When Ga2O3 (C2/m) is calculated with r²SCAN, the lowest ω_opt(Γ) (< 0 if imaginary) is 57.58 cm-1.
When Ge2BiAsTe5 (Cm) is calculated with r²SCAN, the lowest ω_opt(Γ) (< 0 if imaginary) is -63.72 cm-1.
We ran r²SCAN on Pt2Au3 (R-3m) (-1% biaxial strain in the (0001) plane) and found that its lowest ω_opt(Γ) (< 0 if imaginary) is 26.63 cm-1.
When Cs2PbZn2Te4 (C2/m) is calculated with PBEsol, the lowest ω_opt(Γ) (< 0 if imaginary) is 36.27 cm-1.
When In5AlP6 (P-4m2) is calculated with GFN1-xTB (tight binding), the lowest ω_opt(Γ) (< 0 if imaginary) is 43.19 cm-1.
We ran PBEsol on CaWF6 (P312) (on the lattice of SrWF6) and found that its lowest ω_opt(Γ) (< 0 if imaginary) is 87.67 cm-1.
When RbIn2TlSe4 (P-6m2) is calculated with r²SCAN, the lowest ω_opt(Γ) (< 0 if imaginary) is 33.09 cm-1, the ε_∞ (isotropic average) is 7.685 and the long-wavelength refractive index n_∞ averaged over polarisation directions is 2.772.
When MgZrN2 (R-3m) (-1% biaxial strain in the (0001) plane) is calculated with r²SCAN, the lowest ω_opt(Γ) (< 0 if imaginary) is 169.1 cm-1, the directionally averaged lattice thermal conductivity κ_L at 300 K is 19.78 W/m·K, the phonon thermal conductivity κ_ph in the plane normal to c at 300 K is 22.91 W/m·K, the lattice thermal conductivity κ_L along c at 300 K is 13.52 W/m·K and the mean phonon thermal conductivity κ_ph at 300 K, excluding phonon-isotope scattering is 20.61 W/m·K.